First-principles data

CaPbSn2O6 [P4/mmm], at 20 GPa by PET-OMat-S (machine-learned potential) -> average volume per atom 12.4 Å^3/atom
NbSe$_{4}$Y [P-4m2, #115] by PBEsol (remark: doubtful) -> density of states N(E) averaged over approximately E$_{F}$ ± 0.2 eV 0.247 states/eV per atom
CeOSbZn [P4/nmm, #129] by LDA -> density of states N(E) averaged over approximately E$_{F}$ ± 0.2 eV 1.560 states/eV per atom, spin polarization P close to the Fermi level 93.10 %, largest on-site spin moment 0.852 μ_B
Cd$_{3}$Cu$_{2}$MgO$_{6}$ [P3m1, #156], (0001) plane strained biaxially by +0.8% by rSCAN -> density of states N(E) averaged over approximately E$_{F}$ ± 0.4 eV 0.272 states/eV per atom